r²SCAN predicts that the Ca-Pt-Au-Al compound Ca2PtAuAl4 (Amm2, no. 38) has a reflectance dip wavelength of 610 nm and a dip reflectivity R_dip of 46 %.
r²SCAN predicts that the Cu-Au-Zn compound CuAuZn4 (C2/m, no. 12) has an interband ε2 at 0.5 eV of 86, an interband ε2 at 0.75 eV of 40, an interband ε2 at 1 eV of 29, an interband ε2 at 1.25 eV of 23, an interband ε2 at 1.5 eV of 21 and an interband ε2 at 2 eV of 10.
r²SCAN predicts that the 193Ir Mössbauer spectrum of Ba3Ir4Ge16 (I4/mmm) has an Ir Mössbauer shift δ (w.r.t. Ir metal) of 0.12 mm/s.
r²SCAN predicts that SrEu2UO6 (P21/c) has a net magnetization of 1.40 Bohr magnetons per atom.
r²SCAN gives Sc3ON2 (Immm) a G-modulus of 157 GPa, a Young's modulus E of 376 GPa, a Poisson's coefficient ν of 0.20, a calculated density of 4.42 g/cc, a bulk modulus B of 206 GPa and a universal elastic anisotropy (AU) of 0.00.
r2SCAN+rVV10 gives In5I4Cl (I4) a mean net atomic charge of In from Bader analysis of 0.64 e, a mean net atomic charge of I from Bader analysis of -0.61 e and a mean net atomic charge of Cl from Bader analysis of -0.76 e.
r2SCAN+rVV10 predicts that the lithium strontium bismuth chloride LiSrBiCl6 (P-31c, no. 163) has a principal component of the electric field gradient at the lithium site of 0.011 ×10²¹ V/m², an EFG asymmetry parameter η at the Li site of 0.00, a magnitude of e²qQ/h at the Li site of 0.011 MHz, a position of the highest-frequency peak in the lithium NQR spectrum of 0.005 MHz, a principal component of the electric field gradient at the strontium site of 2.35 ×10²¹ V/m² and an EFG asymmetry parameter η at the Sr site of 0.00.
r²SCAN gives Fe2Ga3 (P-3m1) a cell volume per atom of 14.7 Å³ per atom.
r2SCAN+U+rVV10 gives the potassium copper iron chloride KCuFeCl5 (C2/c, no. 15) an effective mass of holes at 12° to the c-axis of 1.6 m_0, a hole mass along the b-axis of 2.3 m_0 and a hole mass 12° off the bc-plane normal of 6.4 m_0.
r2SCAN+rVV10 predicts that the 151Eu Mössbauer spectrum of rubidium lithium europium bromide Rb2LiEuBr6 (Fm-3m, no. 225) has a Eu Mössbauer isomer shift with respect to EuF3 of -1.0 mm/s.
r2SCAN+rVV10 gives Rb2TlCaBr5 (P4/mmm) a formation energy per atom of -1.80 eV/atom.
r²SCAN gives the Pd-Pt-Sn compound PdPt9Sn2 (P4/mmm, no. 123) a 5p-projected electron count per Sn site in the occupied bands of 2.5 and an occupied Sn 5p band center relative to the Fermi level of -5.33 eV.
r²SCAN predicts that the calcium tantalum sulfide CaTa3S6 (P63/mcm, no. 193) has a DOS at the Fermi level (SOC included) of 0.33 per eV per atom and a cohesive energy per atom with spin-orbit coupling (SOC) of 5.76 eV/atom.
r²SCAN predicts that the Ba-Sr compound Ba13Sr2 (P-1, no. 2) has a N_5d(EF) of Ba in states/(eV·Ba atom) of 0.86 and a N_4d(EF) of Sr in states/(eV·Sr atom) of 0.66.
r2SCAN+U gives the potassium chromium oxide KCr3O8 (C2/m, no. 12) a G-modulus of 21.7 GPa, a Young's modulus E of 53.8 GPa, a Poisson's coefficient ν of 0.24, a calculated density of 3.02 g/cc, a bulk modulus B of 27.6 GPa and a universal elastic anisotropy (AU) of 1.6.
r²SCAN gives Rh2GeSb (Pmn21, no. 31) a G-modulus of 77.3 GPa, a Young's modulus E of 200 GPa, a Poisson's coefficient ν of 0.29, a calculated density of 9.83 g/cc, a bulk modulus B of 161 GPa and a universal elastic anisotropy (AU) of 0.21.
r²SCAN predicts that the 119Sn Mössbauer spectrum of La12ScSn3 (P4/mmm) has a mean IS (vs. CaSnO3 or SnO2) of 1.79 mm/s.
r²SCAN gives the Eu-Ag-In compound EuAgIn (Imm2, no. 44) a net magnetization of 0.00 Bohr magnetons per atom.
r²SCAN gives CaMg6Zr (P-6m2) a first-neighbor distance r(Mg–Mg) of 3.14 angstrom, a distance between the nearest magnesium and zirconium atoms of 3.16 angstrom and a distance between the nearest calcium and magnesium atoms of 3.24 angstrom.
r²SCAN predicts that the Ca-Ni-Cu compound CaNi2Cu3 (P6/mmm, no. 191) has a bare plasma frequency ωpl of 4.56 eV, a root-mean-square Fermi velocity of 5.00 ×10⁵ m/s, a product of electrical resistivity ρ and carrier mean free path λ of 12.6 ×10⁻¹⁶ Ω m², a minimum plasma frequency of 4.53 eV, a maximum Drude plasma frequency of 4.57 eV and a ρλ product along the best axis of 12.4 ×10⁻¹⁶ Ω m².
r2SCAN+rVV10 gives the lanthanum aluminum selenide La6Al3Se14 (P3, no. 143) a formation energy per atom of -1.86 eV/atom.
r²SCAN predicts that Sc3Mg2Pt3 (P63/mcm) has a Bader volume averaged over Sc sites of 12.0 Å³, a Bader volume averaged over Mg sites of 5.8 Å³ and a Bader volume averaged over Pt sites of 34.5 Å³.
r²SCAN gives the copper zinc sulfide Cu4ZnS4 (I-42m, no. 121) a principal component of the electric field gradient at the zinc site of -0.03 ×10²¹ V/m², a principal component of the electric field gradient at the sulfur site of 4.50 ×10²¹ V/m², an EFG asymmetry parameter η at the S site of 0.02, a magnitude of e²qQ/h at the S site of 7.55 MHz and a position of the highest-frequency peak in the sulfur NQR spectrum of 3.78 MHz.
r²SCAN gives the Zr-Rh-Pt-In compound ZrRhPtIn (I-4m2, no. 119) a Bader volume averaged over Zr sites of 12.8 Å³, a Bader volume averaged over Rh sites of 18.8 Å³, a Bader volume averaged over Pt sites of 21.6 Å³ and a Bader volume averaged over In sites of 15.9 Å³.